Simulation summary

Calculations on Zr2Mn3Ni (R-3m) with DFT (r2SCAN) yield a zz component of the Zr electric-field-gradient tensor in its principal axis system of -3.28 ×10²¹ V/m², a (V_xx − V_yy)/V_zz at the Zr site of 0.00, a Zr quadrupolar coupling magnitude of 14.0 MHz, a highest NQR transition frequency for Zr of 4.19 MHz, a zz component of the Mn electric-field-gradient tensor in its principal axis system of -3.23 ×10²¹ V/m² and a (V_xx − V_yy)/V_zz at the Mn site of 0.02.
With DFT (r2SCAN), we obtain for Mg6Pd5Pt (#65) a worst-axis ρ_0λ of 18.3 ×10⁻¹⁶ Ω m².